With transition-state theory on HSE06-D3(BJ)//r2SCAN+rVV10, we obtain for the reaction SiH4(g) → SiH3* + H* (dissociative adsorption) at two neighbouring top atoms (bare Si and bare Si) on otherwise H-covered Si(111) (1.15 nm² cell) (remark: r2SCAN+rVV10 missed its lab check on barriers) a log10 of the gas-surface reaction rate in s⁻¹ per free site at a reactant gas pressure of 1 Torr and 400 °C of 3.8, a log10 of the gas-surface reaction rate in s⁻¹ per free site at a reactant gas pressure of 1 Torr and 600 °C of 3.8, a log10 of the gas-surface reaction rate in s⁻¹ per free site at a reactant gas pressure of 1 Torr and 800 °C of 3.7, a log10 of the gas-surface reaction rate in s⁻¹ per free site at a reactant gas pressure of 1 Torr and 1000 °C of 3.8, a common logarithm of the rate constant in s⁻¹ for the adsorbed reactant to cross the barrier at 400 °C of 10.0 and a common logarithm of the rate constant in s⁻¹ for the adsorbed reactant to cross the barrier at 600 °C of 10.3.
With transition-state theory on RPBE//r2SCAN+rVV10, we obtain for the etch step (*O)3Si(OH) + HF(g) → (*O)3SiF + H2O(g) (HF replacing OH) on a-SiO2 (1.4 free OH nm⁻²) (at the Si atom initially coordinated to four O atoms at 1.62, 1.63, 1.65 and 1.66 Å, breaking the 1.62 Å bond, 1.45 nm² supercell) (remark: r2SCAN+rVV10 missed its lab check on barriers; one patch of a glass that a learned potential made; one site of one small amorphous model; the surface is metastable, as it has a lower form) a log₁₀[r(1 Torr, 25 °C)/s⁻¹] for reaction from the gas phase (r per free site) of -12.3, a log₁₀[r(1 Torr, 250 °C)/s⁻¹] for reaction from the gas phase (r per free site) of -6.0, a log₁₀[r(1 Torr, 600 °C)/s⁻¹] for reaction from the gas phase (r per free site) of -2.6 and a log10 of the rate constant in s⁻¹ for passage from the adsorbed state through the TS at 25 °C of -4.9.